At the PBEsol on HSE06 geometries level, the C–vacancy pair in diamond cubic silicon [Fd-3m, cubic] (charge -1, spin 1/2, about Cs symmetry, nucleus: Si with 4 Si at 2.34 to 2.38 Å, 5.91 Å from the atom with the most spin, mean of 2 alike) shows a net spin within the atom's Voronoi cell of 0.025 electrons.